Calculated properties

hybrid DFT (HSE06) gives D03 SnNi3 (at 8 gigapascals) a mean density of states in a window of roughly ±0.2 eV centred on E_F of 0.412 states/eV per atom and a mean carrier speed at the Fermi energy of 7.967 10⁵ m/s. DFT (PBEsol) predicts that AuNaTe2 (#12) (biaxially strained by +2% in the (001) plane, cell otherwise fixed) has a mean density of states in a window of roughly ±0.2 eV centred on E_F of 0.189 states/eV per atom, a mean carrier speed at the Fermi energy of 8.145 10⁵ m/s, a strain energy per atom of 5.675 meV/atom and an average in-plane normal stress (+ tensile, − compressive) of 1.441 GPa. r2SCAN+rVV10 predicts that PtTiVSe6 (#156) has a mean density of states in a window of roughly ±0.2 eV centred on E_F of 0.371 states/eV per atom, a spin polarisation of the electronic states near the Fermi level of 51.80 % and a largest on-site spin moment of 1.519 μB. DFT (PBEsol) predicts that AgNb2O6 (#2) (remark: doubtful: a missing or small moment may come from starting with too little spin, or none) has a mean density of states in a window of roughly ±0.2 eV centred on E_F of 0.286 states/eV per atom. LDA (VWN) predicts that SnHg2S2Te (#139) has a mean density of states in a window of roughly ±0.2 eV centred on E_F of 0.296 states/eV per atom. DFT (r2SCAN) predicts that Fe4PdCo2 (#107) has a mean density of states in a window of roughly ±0.2 eV centred on E_F of 0.481 states/eV per atom, a spin polarisation of the electronic states near the Fermi level of -52.48 % and a largest on-site spin moment of 3.010 μB. HISS predicts that CoPtO2 delafossite (+2.25% [1-100]/[0001] shear strain) has a mean density of states in a window of roughly ±0.2 eV centred on E_F of 0.053 states/eV per atom, a strain energy per atom of 1.543 meV/atom and a shearing stress (τ) of 2.174 GPa. DFT-LDA predicts that Ag8Ta (#139) has a mean density of states in a window of roughly ±0.2 eV centred on E_F of 0.406 states/eV per atom. r2SCAN+rVV10 gives ordered ZrS0.5Te1.5 (#6) (fixed Ti2STe3 cell) a mean density of states in a window of roughly ±0.2 eV centred on E_F of 0.270 states/eV per atom. DFT-LDA predicts that NbTiCrN3 (#156) (+2.25% equibiaxial strain in (10-10)) has a mean density of states in a window of roughly ±0.2 eV centred on E_F of 0.522 states/eV per atom, a spin polarisation of the electronic states near the Fermi level of 10.71 % and a largest on-site spin moment of 2.151 μB. hybrid DFT (HSE06) predicts that Nb3Au2 (I4/mmm) has a mean density of states in a window of roughly ±0.2 eV centred on E_F of 0.524 states/eV per atom, a G_VRH of 59.88 GPa, a VRH Young's modulus of 162.6 GPa, a C11 of 264.6 GPa, a C12 of 165.8 GPa and a C13 of 142.0 GPa. DFT (r2SCAN) gives hcp Rh (#194) a mean density of states in a window of roughly ±0.2 eV centred on E_F of 1.639 states/eV per atom. MS-PBEl gives Al3Ir7 (#12) (+2% equibiaxial strain in (010)) a mean density of states in a window of roughly ±0.2 eV centred on E_F of 0.603 states/eV per atom. mBEEF predicts that tetragonal RhTi (+4.5% [100]/[001] shear strain) has a mean density of states in a window of roughly ±0.2 eV centred on E_F of 1.057 states/eV per atom, a mean carrier speed at the Fermi energy of 3.771 10⁵ m/s, a strain energy per atom of 4.319 meV/atom and a shearing stress (τ) of 2.329 GPa. DFT (r2SCAN) predicts that Cu5Ni (#155) has a mean density of states in a window of roughly ±0.2 eV centred on E_F of 0.412 states/eV per atom. DFT (r2SCAN) gives IrCsF6 (#166) (+0.75% uniaxial strain parallel to [0001]) (remark: doubtful: the average over energy may be far from the value at the Fermi level itself, and can even change the other way) a mean density of states in a window of roughly ±0.2 eV centred on E_F of 0.982 states/eV per atom.